Calculated properties

Q: What does r2SCAN give for an In atom (bonded to 6 O at 2.16 to 2.39 Å) in amorphous In-Ga mixed oxide with a molar In-to-Ga ratio of 2:1 (defect-free, melt-quenched sample 8) (remark: such values missed their lab check, which had only other elements; a learned potential made the glass)?
A: The ¹¹⁵In nuclear quadrupole coupling constant (C_Q) is 187 MHz and the electric field gradient asymmetry parameter is 0.13.

Q: What does LAK with a full core hole on r²SCAN geometries give for an O atom (of a hydroxyl; neighbours Zn at 1.92 Å (which has 4 O), Zn at 2.07 Å (4 O), Zn at 2.09 Å (4 O); H at 0.997 Å; 1.0 Å from the defect) at interstitial H (charge +1; as a hydroxyl; nearest metals Zn at 2.3 Å, Zn at 2.4 Å, Zn at 2.5 Å, Zn at 2.7 Å and Zn at 3.0 Å) in amorphous Ga-Zn mixed oxide with a molar Ga-to-Zn ratio of 1:5 (1 eV line broadening, absolute energy scale set by the measured peak of ZnO) (remark: such values missed their lab check; a learned potential made the glass)?
A: The oxygen K-edge XAS onset (0.25 Mb cross-section threshold) is 533.86 eV, the O K-edge XAS centroid (528–548 eV) is 539.64 eV, the O K-edge XANES peak energy (peak 1 of 2) is 538.4 eV and the energy of the 2nd of 2 peaks in the O K-edge XANES is 545.9 eV.

Task: estimate the RPBE//rev-vdW-DF2 result for the reaction Ti(C6H6)* → Ti* + C6H6* on Si/Ti-terminated C54-TiSi2(131) (axes a < b < c) (remark: this method puts whole depositions too far uphill).
Answer: Δ_rE for separately adsorbed species 1.17 eV

Task: estimate the r²SCAN-D4/SMD//B3LYP-D4 result for the aqueous reaction in which HF breaks the Sn-O bond of the Sn(CH3)2(OH)-OSn(OH)2CH3 cluster (a model for a tin-oxo metal oxide resist) (extra explicit waters: 3, etchant: 1 M, path: new group binds to the metal first) (remark: this method missed its lab check; the metal has fewer neighbors than in many solids, so may react far more easily than its film; the metal may hold too few waters; ωB97M-V's barriers on metals are below measured ones; forms with a further bridge, which can be much lower, were left out).
Answer: largest free energy barrier at 25 °C measured from the reactants or any preceding minimum 31.5 kJ mol⁻¹ and decadic logarithm of the Eyring–Polanyi rate per bond in s⁻¹ at 25 °C with etchant at 1 mol dm⁻³ 7.3

Task: estimate the optB88-vdW//rev-vdW-DF2 result for the dissociation of adsorbed CH3CH2I into adsorbed CH2CH2I and H on Cl-precovered Mo(110) (8.9 Cl atoms per nm²) (A = 1.12 nm²) (remark: the same calculation in rev-vdW-DF2 missed its lab check on clean surfaces' barriers; the barrier may be too high, as the path starts above the reactants' lowest state; the layer rearranges into a higher form than its reference, and a lower one may exist; the clean surface's value is doubtful; it binds differently on the clean surface).
Answer: ΔΔE_TS (covered − clean, each vs. gas phase) 2.76 eV

Q: What does r²SCAN-D4/SMD//B3LYP-D4 give for the aqueous cleavage of the Ga-O bond of Ga(OH)2(H2O)-OSn(OH)3 (a cluster model of an oxide of In, Ga, Zn or Sn, such as IGZO or ITO) by water (3 further explicit waters, in pure water, hydrolysis) (remark: this method missed its lab check; the change with temperature is unreliable; the metal has fewer neighbors than in many solids, so may react far more easily than its film; the metal may hold too few waters; ωB97M-V's barriers on metals are below measured ones; forms with a further bridge, which can be much lower, were left out)?
A: The log10 of the Eyring rate constant per bond (s⁻¹) in pure water at 80 °C is 8.1 and the log10 of the Eyring rate constant per bond (s⁻¹) in pure water at 160 °C is 9.1.

Q: What does r2SCAN give for Zr-doped Zn2SnO4 (P4122) with 6.25% of the Sn sites substituted (7.7×10²⁰ cm⁻³) (periodically doped with neutral impurities, r2SCAN cell parameters from before doping, excluding SOC) (remark: not checked against measurements)?
A: The average energy of the resonant Zr d level in the conduction band (VBM = 0) is 5.18 eV, the onset of the Zr d band within the conduction band, measured from the valence band top is 4.78 eV, the E_top − E_VBM for the Zr d level in the conduction band is 5.49 eV, the electron filling of the zirconium d level resonant with the conduction band is 0.0 % and the Zr contribution to the Zr d-derived level in the conduction band is 47 %.

Q: What does HSE06 on r²SCAN geometries give for an H atom (neighbours Ga at 1.66 Å (which has 4 O), Zn at 1.78 Å (3 O); nearest O at 2.89 and 2.92 Å) at an O vacancy holding one H (charge +1; as H on metal; the missing O was bonded to 1 In, 1 Ga and 1 Zn; nearest metals Zn at 2.0 Å, Ga at 2.0 Å, In at 2.9 Å, Ga at 3.1 Å and Ga at 3.2 Å) in amorphous multicomponent oxide with In, Ga and Zn cations in a mole ratio of 1:2:1 (remark: such values missed their lab check, which had only other elements; a learned potential made the glass)?
A: The nuclear quadrupole coupling constant C_Q of ²H is 0.069 MHz and the electric field gradient asymmetry parameter is 0.28.

Q: What does r2SCAN give for S-for-Ti substitutional defect at the coincidence heterointerface between C54 TiSi2(001) and N-terminated TiN(111) (energetically preferred site, 1.38 nm² of interface per solute atom, supercell of 7:19 surface unit cells, rotated 4.2°, strain on TiN -3.1% and -3.6%, cell setting with a shortest and c longest) (remark: an idealized interface, with no sites tried inside the TiN)?
A: The distance from the S solute to the nearest Si atom is 2.17 Å, the distance from the S solute to the nearest Ti atom is 2.49 Å, the distance from the S solute to the nearest N atom is 2.70 Å, the net Bader charge of the S solute is -1.35 e and the site volume of the S solute from Voronoi tessellation is 15.5 Å³.

Task: estimate the r²SCAN+rVV10 result for a wurtzite-phase Al0.86Sc0.14N (0001) layer between two grounded N-terminated NbN (111) contacts (N = 8 cation planes, ordered alloy, minority cation in zigzag chains, rock-salt NbN strained to the film, single domain, planes counted from the interface the polarization is directed away from) (remark: not checked against measurements; an electrode reconstructed; an interface reacted).
Answer: out-of-plane polar off-centering of cations relative to anions in cation plane 7 0.54 Å and out-of-plane polar off-centering of cations relative to anions in cation plane 8 0.58 Å

Q: What does LAK on r²SCAN geometries give for an In atom (neighbours O at 2.06, 2.09, 2.14, 2.16 and 2.40 Å; nearest metal Zn at 3.26 Å; 3.02 Å from the defect) at interstitial H (charge +1; as a hydroxyl; nearest metals Zn at 2.6 Å, In at 2.7 Å, In at 3.0 Å, In at 3.0 Å and In at 3.0 Å) in amorphous multicomponent oxide with In, Ga and Zn cations in a mole ratio of 2:1:1 (remark: such values missed their lab check, which had only other elements; a learned potential made the glass; includes a lasting rearrangement of the glass)?
A: The ¹¹⁵In nuclear quadrupole coupling constant (C_Q) is 168 MHz and the electric field gradient asymmetry parameter is 0.35.

Task: estimate the HSE06 ΔSCF on r²SCAN+rVV10 geometries result for a surface Si atom (bonded to 3 Si, and to Si of the adsorbate; 1.5 Å below the adsorbate-free surface's top heavy atom) beside reacted SiH2 (turned into H3OSi (with OH from the slab, on Si)) on Si(100)-(2×1), with one OH and one H on each dimer, and every OH on the same side of the row (coverage 0.85 per nm²) (remark: its lab check passed, but had no case like this; the surface is metastable, as it has a lower form; other products may be lower).
Answer: binding energy E_b of the silicon 2p3/2 level with respect to the vacuum level of the surface without adsorbates (calibrated to one measured line) 103.68 eV and E_B(Si 2p3/2) − E_B(substrate Si 2p3/2) 0.00 eV